compound	symmetry	functional	result
hexagonal SrB3F12	P6_3/m, hexagonal	r2SCAN	electrons per atom (filled shells, B 2p) 0.8; band centre from the Fermi level (filled shells, B 2p) -4.28 eV; electrons per atom (filled shells, F 2p) 5.5; band centre from the Fermi level (filled shells, F 2p) -2.04 eV
tetragonal ZnHfGe	I4/mmm, tetragonal	r2SCAN	electrons per atom (filled shells, Ge 4p) 3.3; band centre from the Fermi level (filled shells, Ge 4p) -3.89 eV
Sr2PbHfO6	P21/c	r2SCAN	electrons per atom (filled shells, O 2p) 5.1; band centre from the valence band top (filled shells, O 2p) -1.45 eV
CsKFe2S4	C2	r²SCAN+rVV10	electrons per atom (filled shells, S 3p) 4.9; band centre from the valence band top (filled shells, S 3p) -2.52 eV
Tb2Re3Si5	P4/mnc	r2SCAN	electrons per atom (filled shells, Tb 5d) 2.3; band centre from the Fermi level (filled shells, Tb 5d) -3.04 eV; electrons per atom (filled shells, Re 5d) 6.3; band centre from the Fermi level (filled shells, Re 5d) -2.82 eV; electrons per atom (filled shells, Si 3p) 2.7; band centre from the Fermi level (filled shells, Si 3p) -4.09 eV
cubic Al12PdLa4	Im-3m, cubic	r2SCAN	electrons per atom (filled shells, Al 3p) 2.0; band centre from the Fermi level (filled shells, Al 3p) -2.91 eV
rhombohedral FeCe3Tl3Se8	R-3m, rhombohedral	r²SCAN+rVV10	electrons per atom (filled shells, Fe 3d) 6.1; band centre from the Fermi level (filled shells, Fe 3d) -4.78 eV; electrons per atom (filled shells, Se 4p) 4.6; band centre from the Fermi level (filled shells, Se 4p) -2.37 eV
monoclinic Bi2PrK3Se6	C2/m, monoclinic	r²SCAN+rVV10	electrons per atom (filled shells, K 3p) 6.0; band centre from the valence band top (filled shells, K 3p) -13.11 eV; electrons per atom (filled shells, Pr 5d) 1.8; electrons per atom (filled shells, Bi 6s) 2.0; band centre from the valence band top (filled shells, Bi 6s) -9.68 eV; electrons per atom (filled shells, Bi 6p) 2.2